Calculated properties

4H-SiC (space group P6₃mc, No. 186), Moᵢ center, 4H polytype, charge +2, spin 1, about Cs symmetry, nucleus: Si with 4 C at 1.86 to 1.88 Å, 3.97 Å from the atom with the most spin; DD-PBE0 on HSE06 geometries (remark: the ground state is unsure; the isotropic part lacks core polarization); ²⁹Si Fermi contact term 5.53 MHz; axial component b of the ²⁹Si hyperfine tensor (A∥ = a + 2b) 0.17 MHz